DFT-LDA run on LuAlBr5Cl [P1] (remark: doubtful) finished: harmonic average of the effective mass of holes over crystal directions = 1.721 m0
PBEsol+DMFT run on trigonal MnHfSb₂ [P3̄m1, no. 164] finished: largest long-lived d-shell local moment in the paramagnetic state = 3.653 μ_B, maximum short-time (τ = 0) d-shell moment = 3.779 μ_B
optB86b-vdW run on hexagonal YbHgSn [P6₃mc, no. 186], biaxial ε_∥ = +1%, (0001) plane (remark: 4f levels left out) finished: calculated energy band gap = 0.00 eV
PET-OMat-S (machine-learned potential) run on monoclinic In₂GaAlSb₄ [Pm, no. 6] finished: G_H = 21.21 GPa, Hill-averaged Young's modulus = 54.37 GPa, Poisson's ratio (Voigt–Reuss–Hill average) = 0.282, hardness (Vickers, empirical estimate) = 3.203 GPa, aggregate compressional wave velocity V_P = 3.709 km/s, transverse sound velocity v_t of the polycrystalline aggregate = 2.045 km/s
DFT (PBEsol) run on YRhC2 [Amm2], +1% uniaxial strain along [010] finished: lowest zone-centre optic mode frequency (negative when imaginary) = 158.9 1/cm
r2SCAN+D3(BJ) run on β-GaSe finished: lowest zone-centre optic mode frequency (negative when imaginary) = 18.30 1/cm, lattice thermal conductivity at 300 K, averaged over x, y and z = 16.99 W m-1 K-1, 300 K lattice thermal conductivity (LTC) transverse to the c axis = 24.83 W m-1 K-1, average lattice thermal conductivity of the isotopically pure crystal at 300 K = 17.86 W m-1 K-1; vs experiment: GaSe (phase not stated): thermal conductivity = 9 W/(m K) (in the basal plane)
DFT (r2SCAN) run on trigonal Sc₃In₂GaN₆ [P3m1, no. 156], shear strain of +3.38% between the [11̄00] and [0001] directions finished: E_strained − E_unstrained = 2.747 meV/atom, shear stress = 1.818 GPa
HSE03 run on rhombohedral Au₃AgZn₄ [R3̄m, no. 166] finished: average volume per atom = 16.0 A^3/atom
DFT (r2SCAN) run on monoclinic IrSnTe [P2₁/c, no. 14] finished: mean distance between the tellurium site and the 4 closest atoms = 2.704 Å
PET-MAD-S 1.6 (machine-learned potential) run on tetragonal Ti₂NbAu [P4/mmm, no. 123] finished: average volume per atom = 16.9 A^3/atom
DFT (PBEsol) run on cubic V₄Co₄Si₃Ge [P4̄3m, no. 215] finished: B_0 = 206 GPa
OFR2 run on tetragonal Ca₂InSn [P4/mmm, no. 123] finished: average volume per atom = 27.0 A^3/atom
DFT (PBEsol) run on In8As7Sb [P-4m2] finished: C44 = 33.21 GPa, Poisson's ratio (Voigt–Reuss–Hill average) = 0.299, hardness (Vickers, empirical estimate) = 3.760 GPa, aggregate compressional wave velocity V_P = 3.937 km/s, transverse sound velocity v_t of the polycrystalline aggregate = 2.107 km/s, Debye temperature from elastic constants = 228.2 K
BLYP run on tetragonal Rb₂WOCl₅ [I4mm, no. 107], +1.5% uniaxial deformation along [001] finished: density of electronic states g(E) within roughly 0.2 eV on either side of the Fermi level = 0.439 states/eV per atom
rVV10 run on hexagonal HfWSe₂Te₂ [P6̄m2, no. 187] (remark: without LO-TO splitting) finished: highest-frequency Γ mode without LO–TO splitting = 260 1/cm
DFT (PBEsol) run on orthorhombic ScSn₂TaO₆ [Amm2, no. 38] (remark: without LO-TO splitting) finished: highest-frequency Γ mode without LO–TO splitting = 739 1/cm
DFT (PBEsol) run on tetragonal BaSe₂S [P4̄2₁m, no. 113], -3% uniaxial deformation along [100] finished: calculated lowest direct bandgap = 0.863 eV
DFT (PBEsol) run on rhombohedral Cd₃Hg₂S₄Te [R3m, no. 160] (remark: without LO-TO splitting) finished: highest-frequency Γ mode without LO–TO splitting = 283 1/cm
DFT (r2SCAN) run on orthorhombic Y₂CuGe [Amm2, no. 38] (remark: without LO-TO splitting) finished: highest-frequency Γ mode without LO–TO splitting = 194 1/cm
DFT (r2SCAN) run on Ag2Cu2TiTe4 [I-42m], -0.75% biaxial strain in the (001) plane finished: average volume per atom = 26.4 A^3/atom
DFT (r2SCAN) run on tetragonal AgCuCdSnSe₄ [I4̄, no. 82] finished: ρ_calc = 5.692 g/cc, mean distance to the closest neighbouring atom = 2.492 Å, length of lattice vector a = 5.984 Å, unit cell dimension c = 11.71 Å, mean distance between the tin site and the 4 closest atoms = 2.579 Å
HSEsol run on cubic ScPdNi₄ [F4̄3m, no. 216] finished: average volume per atom = 12.2 A^3/atom
MS-PBEl run on SrZnSi [P63/mmc] finished: density of electronic states g(E) within roughly 0.2 eV on either side of the Fermi level = 0.198 states/eV per atom
DFT-LDA run on AlB2-type TiB₂ [P6/mmm, no. 191] finished: calculated energy band gap = 0.00 eV; vs experiment: band gap = 0 eV (a metal, no gap)
PET-OMat-S+D3(BJ) (machine-learned potential) run on tetragonal RbBaSb [P4/nmm, no. 129] finished: C44 = 4.81 GPa, Poisson's ratio (Voigt–Reuss–Hill average) = 0.318, aggregate compressional wave velocity V_P = 2.546 km/s, transverse sound velocity v_t of the polycrystalline aggregate = 1.316 km/s, Debye temperature from elastic constants = 119.2 K
hybrid DFT (HSE06) run on hexagonal KS [P6₃/mmc, no. 194] finished: average volume per atom = 30.7 A^3/atom
DFT (PBEsol) run on C38-type MnAlGe, biaxial ε_∥ = -2%, (110) plane finished: density of electronic states g(E) within roughly 0.2 eV on either side of the Fermi level = 0.582 states/eV per atom, degree of spin polarisation around E_F = -59.90 %, maximum spin magnetic moment on a single atom = 1.694 μ_B, E_strained − E_unstrained = 11.39 meV/atom, average in-plane stress (tensile positive) = -6.163 GPa; vs experiment: unstrained MnAlGe (Cu2Sb type, P4/nmm): ordered moment = 1.7 μB (for Mn, M(I) site)
PET-OMat-S (machine-learned potential) run on tetragonal HfW₅Ga₂ [P4̄m2, no. 115] finished: C44 = 78.72 GPa, Poisson's ratio (Voigt–Reuss–Hill average) = 0.300, aggregate compressional wave velocity V_P = 4.646 km/s, transverse sound velocity v_t of the polycrystalline aggregate = 2.483 km/s, Debye temperature from elastic constants = 326.0 K
hybrid DFT (HSE06) run on trigonal Tl₂ZrF₆ [P3̄m1, no. 164], biaxial ε_∥ = +3%, (0001) plane finished: calculated lowest direct bandgap = 6.366 eV
DFT-LDA run on tetragonal GePtO₄ [I4₁md, no. 109] finished: calculated lowest direct bandgap = 1.039 eV
r2SCANh run on α-V₂O₅ [Pmmn, no. 59], biaxial ε_∥ = +1.5%, (100) plane finished: calculated energy band gap = 3.17 eV; vs experiment: unstrained V2O5 (Pmmn): band gap = 2.2 eV
MS-B86bl run on monoclinic NbAl [P2₁/m, no. 11] finished: density of electronic states g(E) within roughly 0.2 eV on either side of the Fermi level = 0.543 states/eV per atom, ⟨v_F⟩ = 4.060 10⁵ m/s